Simulation summary

compound & symmetry & system & method & result \\
\hline
KMg₄SbBi₂ & P4/mmm, tetragonal & +2.4% uniaxial strain along [001], other dimensions held & DFT-PBEsol & strain-induced change in total energy 1.931 meV per atom; uniaxial normal stress (compression negative) 0.804 GPa \\
perovskite KZnF3 & Pm-3m & +3% biaxial strain in the (001) plane, other dimensions held & DFT-r2SCAN & strain-induced change in total energy 12.27 meV per atom; average in-plane normal stress (+ tensile, − compressive) 5.009 GPa \\